First-principles data

Q: What does HSE06 hybrid DFT give for FeCoPdNi (P4mm)?
A: The DOS within ~0.2 eV of E_F is 0.411 states/eV per atom, the spin polarization ratio near the Fermi energy is -47.31 % and the largest local spin magnetic moment μ_spin is 3.324 μB.

Q: What does mBEEF give for Pt₈In (I4/mmm, no. 139)?
A: The DOS within ~0.2 eV of E_F is 0.947 states/eV per atom.

Q: What does DFT (PBEsol) give for a (1 1 0) slab of ScCrO₄ (I4₁/amd, no. 141) (4.8 Å thick)?
A: The DOS within ~0.2 eV of E_F is 0.519 states/eV per atom, the spin polarization ratio near the Fermi energy is 99.50 % and the largest local spin magnetic moment μ_spin is 0.750 μB.

Q: What does HSE06 hybrid DFT give for a (1 0 0) slab of La₂Sc₂Sb₂P (I4/mmm, no. 139) (12.0 Å thick)?
A: The DOS within ~0.2 eV of E_F is 0.728 states/eV per atom.

Q: What does HSE06 hybrid DFT give for a (1 0 1) slab of CaLa₂Cu₂O₆ (I4/mmm, no. 139) (3.7 Å thick)?
A: The DOS within ~0.2 eV of E_F is 0.214 states/eV per atom.

Task: estimate the HSE06 hybrid DFT result for a (1 0 0) slab of Sr₂PtZn (P2₁/m, no. 11) (17.3 Å thick).
Answer: DOS within ~0.2 eV of E_F 0.432 states/eV per atom

Q: What does r2SCAN meta-GGA give for the (100) surface of HfZrCN (I-4m2) (4.6 Å film) (remark: doubtful)?
A: The DOS within ~0.2 eV of E_F is 0.342 states/eV per atom.

Task: estimate the DFT (PBEsol) result for Au₃Sn₂Ge₂ (C2/m, no. 12) (remark: doubtful: it relaxed to a cell whose proportions differ from the given one's by over 8%).
Answer: DOS within ~0.2 eV of E_F 0.329 states/eV per atom, shear modulus (VRH average) 12.98 GPa, Young's modulus E in the Hill approximation 36.91 GPa, ν (Hill average) 0.422, longitudinal wave velocity of the polycrystalline aggregate 2.958 km/s and polycrystalline shear wave velocity 1.088 km/s

Task: estimate the r2SCAN-L result for a (0001) slab of Mg₃YZn₃ (P6₃/m, no. 176) (9.1 Å thick) (remark: doubtful).
Answer: DOS within ~0.2 eV of E_F 0.695 states/eV per atom

Task: estimate the HSE06 hybrid DFT result for Ti₄PtZn (P4/mmm, no. 123).
Answer: DOS within ~0.2 eV of E_F 0.463 states/eV per atom

Q: What does r2SCAN meta-GGA give for a (100) film of Ta4Mo (about 11 Å thick ({210} on the underlying cubic axes), with Nb for the outermost Ta)?
A: The DOS within ~0.2 eV of E_F is 0.971 states/eV per atom.

Task: estimate the N12 result for a (1 0 0) slab of V₂WSi₂ (P4/mbm, no. 127) (12.9 Å thick).
Answer: DOS within ~0.2 eV of E_F 0.772 states/eV per atom

Task: estimate the DFT (PBEsol) result for a (1 1 0) slab of B2 PtAl (Pm3̄m, no. 221) (10.8 Å thick).
Answer: DOS within ~0.2 eV of E_F 0.365 states/eV per atom

Q: What does HSE06 hybrid DFT give for HfPtPdCu (I4̄m2, no. 119)?
A: The DOS within ~0.2 eV of E_F is 0.305 states/eV per atom and the mean Fermi speed is 6.635 10⁵ m/s.

Task: estimate the r2SCAN meta-GGA result for the (010) surface of Hf2ZrRhAu2Al3 (Amm2) (17.4 Å film).
Answer: DOS within ~0.2 eV of E_F 0.468 states/eV per atom

Q: What does SCAN+rVV10 give for a (1 0 0) slab of CaPtGe (Imm2, no. 44) (8.6 Å thick)?
A: The DOS within ~0.2 eV of E_F is 0.400 states/eV per atom.